Computed values

Q: What does transition-state theory on rev-vdW-DF2//r²SCAN+rVV10 give for the reaction N-H* + Hf(OtBu)4 → N-Hf(OtBu)3* + tBuOH (Hf(OtBu)4 = tetrakis(tert-butoxo)hafnium) on a-Si2N2O surface with 1.7 NH2 nm⁻², 3.4 OH nm⁻² and 3.4 NH nm⁻² (surface cell area 1.18 nm², p = 10 Pa) (remark: this method missed its lab check on sticking probabilities; a lower, reacted state exists; crowded by its periodic images; its edge-sharing tetrahedra may be unusually reactive; one patch of a glass that a learned potential made; the slab has a lower form; with estimated vibrations)?
A: The log10 k_fwd (k_fwd in s⁻¹, adsorbed reactant) at 250 °C is 7.2.

Task: estimate the transition-state theory on rev-vdW-DF2//r²SCAN+rVV10 result for bis(ethylbenzene)molybdenum adsorbed on a-SiO2 (4.1 Si-CH3/nm²) (slab cell with a surface area of 1.45 nm²) (remark: not checked against measurements; one patch of a glass that a learned potential made; the slab may have a lower form).
Answer: Arrhenius activation energy Ea,des for desorption of the intact molecule, T = 250 °C 0.52 eV, log10[k_des,mol (s⁻¹)] at 150 °C 11.7 and log10[k_des,mol (s⁻¹)] at 250 °C 12.9

Task: estimate the transition-state theory on optB88-vdW//r²SCAN+rVV10 result for the reaction Ru(tmm)(CO)3 → C7H5O3Ru* + H* (by C-H scission; Ru(tmm)(CO)3 = tricarbonyl(trimethylenemethane)ruthenium) at a full inhibitor layer of hexafluoroacetylacetone (enol) (bound by Hhfac → C5HO2F6* + ½ H2; 2.5 per nm²) on bare Ru(0001) (1.57 nm² cell, gas at 10 Pa) (remark: not checked against measurements; the inhibitors move aside, over an unknown barrier; with estimated vibrations).
Answer: Arrhenius activation energy at 250 °C, relative to the adsorbed state 1.48 eV, log10 k_fwd (k_fwd in s⁻¹, adsorbed reactant) at 250 °C -1.8, log10 of the reverse rate constant in s⁻¹ at 250 °C 7.4 and log10 of the reaction probability per surface collision at 250 °C -14.9

Task: estimate the transition-state theory on optB88-vdW//r²SCAN+rVV10 result for the reaction C4H7O* → C3H7* + CO* at a full inhibitor layer of butanal (bound by butanal → C4H7O* + H*; 3.8 per nm²) on bare C54-TiSi2(001) slab (slab cell with a surface area of 1.57 nm²) (remark: r2SCAN+rVV10 missed its lab check on layers' densities and losses; the products may lie far above their lowest places; the slab has a lower form; with estimated vibrations).
Answer: log10 of the reverse rate constant in s⁻¹ at 250 °C 10.4

Q: What does transition-state theory on rev-vdW-DF2//r²SCAN+rVV10 give for the reaction Ta(NMe2)5 → Ta(NMe2)4* + NMe2* (Ta(NMe2)5 = pentakis(dimethylamido)tantalum) at a full inhibitor layer of aniline (bound by aniline → C6H6N* + ½ H2; 5.4 per nm²) on bare Cu(111) (1.48 nm² cell, gas at 10 Pa) (remark: not checked against measurements; a higher saddle may lie on the way; a product has no bond to the surface, and might desorb; a surface atom is drawn up, over an unknown barrier; an unconfirmed saddle; with estimated vibrations)?
A: The log10 of the reverse rate constant in s⁻¹ at 250 °C is 10.1.

Task: estimate the transition-state theory on ωB97M-V//r²SCAN+rVV10 result for H2 adsorbed on a-Ta2O5 (4.7 OH/nm²) bearing O-MoO2Br* from O-H* + MoO2Br2 → O-MoO2Br* + HBr (slab cell with a surface area of 1.27 nm²) (remark: not checked against measurements; one patch of a glass that a learned potential made; the precursor's own reaction is doubtful; the reference surface relaxed to a lower form; the slab has a lower form).
Answer: Arrhenius activation energy Ea,des for desorption of the intact molecule, T = 250 °C 0.03 eV, log10[k_des,mol (s⁻¹)] at 150 °C 12.0, log10[k_des,mol (s⁻¹)] at 250 °C 12.1, log10[k_des,mol (s⁻¹)] at 350 °C 12.2 and log10[k_des,mol (s⁻¹)] at 450 °C 12.2

Q: What does transition-state theory on r²SCAN+rVV10 give for bis(ethylcyclopentadienyl)ruthenium adsorbed on a full inhibitor layer of butanethiol (bound by BuSH → C4H9S* + ½ H2; 7.0 per nm²), less one molecule per cell, on bare Rh(111) surface (slab cell with a surface area of 0.99 nm²) (remark: not checked against measurements; r2SCAN+rVV10's magnetism here may be an artefact; the reference layer relaxed to a lower form; with estimated vibrations)?
A: The Arrhenius activation energy Ea,des for desorption of the intact molecule, T = 250 °C is 0.60 eV, the log10 of the frequency factor for molecular desorption in s⁻¹ at 250 °C is 18.2, the log10[k_des,mol (s⁻¹)] at 150 °C is 11.0 and the log10[k_des,mol (s⁻¹)] at 250 °C is 12.4.

Task: estimate the r²SCAN+rVV10 result for tricarbonyl(trimethylenemethane)ruthenium adsorbed on a full inhibitor layer of butanal (bound by butanal → C4H7O* + ½ H2; 5.4 per nm²) on bare Pt(111) surface (slab cell with a surface area of 1.67 nm²) (remark: the reference layer relaxed to a lower form).
Answer: shortest C–H distance between the molecule and an inhibitor (C in the molecule, H in the inhibitor) 2.70 Å, z(Ru, precursor) − z(top heavy atom, undisturbed layer) 3.2 Å and Bader charge of the adsorbate -0.01 e

Task: estimate the optB88-vdW//r²SCAN+rVV10 result for the reaction CoCp2 → C10H9Co* + H* (by C-H scission; CoCp2 = bis(cyclopentadienyl)cobalt) on bare W(110) surface (slab cell with a surface area of 1.13 nm²) (remark: not checked against measurements).
Answer: ΔE_rxn (separated reactants → adsorbed products) -4.21 eV

Q: What does transition-state theory on rev-vdW-DF2//r²SCAN+rVV10 give for the reaction MoO2Cl2 → MoO2Cl* + Cl* at a full inhibitor layer of acetylacetone (enol) (bound by Hacac + OH* → C5H7O2* + H2O; 2.8 per nm²) on wurtzite CoO(0001) with 5.7 bridging OH per nm² (a model of native cobalt oxide) (surface cell area 1.40 nm², p = 10 Pa) (remark: not checked against measurements; a lower path may exist; from a constrained structure, not a true saddle; its electronic state is in doubt; the product can fall back, so it assumes a further step that takes 1 s; the top may be a constrained point on the way into the layer; this method nearly closes the oxide's gap; with estimated vibrations)?
A: The log10 of the net rate per site in s⁻¹ at 250 °C, ignoring competing reactions is -4.0, the log10 of the net rate per site in s⁻¹ at 400 °C, ignoring competing reactions is -2.4 and the log10 of the net rate per site in s⁻¹ at 550 °C, ignoring competing reactions is -2.1.

Task: estimate the transition-state theory on r²SCAN+rVV10 result for HfCl4 adsorbed on a full inhibitor layer of butyltrihydroxysilane (bound by Si(nBu)(OH)3 + OH* → SiC4H11O3* + H2O; 4.2 per nm²), less one molecule per cell, on amorphous HfO2 with 6.7 OH/nm² (surface cell area 1.19 nm², p = 10 Pa) (remark: not checked against measurements; one patch of a glass that a learned potential made; the reference layer relaxed to a lower form; with estimated vibrations).
Answer: log10 of the equilibrium fractional coverage by the intact molecule at 250 °C, ignoring reactions 0.0

Q: What does transition-state theory on optB88-vdW//r²SCAN+rVV10 give for (cyclopentadienyl)indium adsorbed on a full inhibitor layer of (dimethylamino)trimethylsilane (bound by SiMe3(NMe2) + H* → SiC3H9* + C2H7N; 2.7 per nm²) on amorphous Al2O3 with 7.2 OH/nm² (slab cell with a surface area of 1.11 nm²) (remark: not checked against measurements; one patch of a glass that a learned potential made; the slab has a lower form; with estimated vibrations)?
A: The Arrhenius activation energy Ea,des for desorption of the intact molecule, T = 250 °C is 0.62 eV, the log10[k_des,mol (s⁻¹)] at 150 °C is 8.7, the log10[k_des,mol (s⁻¹)] at 250 °C is 10.2 and the log10[k_des,mol (s⁻¹)] at 350 °C is 11.1.

Task: estimate the transition-state theory on ωB97M-V//r²SCAN+rVV10 result for H2O adsorbed on a full inhibitor layer of ethanol (bound by EtOH + OH* → C2H5O* + H2O; 4.5 per nm²) on hydroxylated monoclinic ZrO2 (-111) surface with a bridging OH density of 4.5 nm⁻² (slab cell with a surface area of 1.33 nm²) (remark: r2SCAN+rVV10 missed its lab check on layers' densities and losses).
Answer: Arrhenius activation energy Ea,des for desorption of the intact molecule, T = 250 °C 1.15 eV, log10[k_des,mol (s⁻¹)] at 150 °C 3.2, log10[k_des,mol (s⁻¹)] at 250 °C 5.8, log10[k_des,mol (s⁻¹)] at 350 °C 7.6 and log10[k_des,mol (s⁻¹)] at 450 °C 8.9

Task: estimate the rev-vdW-DF2//r²SCAN+rVV10 result for the reaction InCp → In* + C5H5* (InCp = (cyclopentadienyl)indium) at a full inhibitor layer of (dimethylamino)trimethylsilane (bound by SiMe3(NMe2) → SiC5H14N* + ½ H2; 2.0 per nm²) on bare Mo(110) surface (slab cell with a surface area of 1.54 nm²) (remark: not checked against measurements; the inhibitors move aside, over an unknown barrier).
Answer: ΔE_rxn (separated reactants → adsorbed products) -1.72 eV

Q: What does ωB97M-V//r²SCAN+rVV10 give for Mo(CO)6 adsorbed on a full inhibitor layer of octylphosphonic acid (bound by OctPO3H2 + NH2* → PC8H18O3* + NH3; 4.3 per nm²), less one molecule per cell, on amorphous Si3N4 film surface with NH2 and NH site densities of 4.3 and 4.3 nm⁻², respectively (slab cell with a surface area of 1.16 nm²) (remark: not checked against measurements; one patch of a glass that a learned potential made; the reference layer relaxed to a lower form; the slab has a lower form)?
A: The molecular adsorption energy, E(surface + molecule) − E(surface) − E(molecule) is -0.54 eV.

Task: estimate the transition-state theory on optB88-vdW//r²SCAN+rVV10 result for the reaction O-H* + MoCl5 → O-MoCl4* + HCl at a full inhibitor layer of ethanol (bound by EtOH + OH* → C2H5O* + H2O; 3.4 per nm²), less one molecule per cell, on amorphous WO3 with 4.1 × 10¹⁴ OH/cm² (model of W native oxide) (surface cell area 1.46 nm², p = 10 Pa) (remark: not checked against measurements; a lower path may exist; from a constrained structure, not a true saddle; one patch of a glass that a learned potential made; the products lie above the transition state; with estimated vibrations).
Answer: log10 k_fwd (k_fwd in s⁻¹, adsorbed reactant) at 400 °C 5.4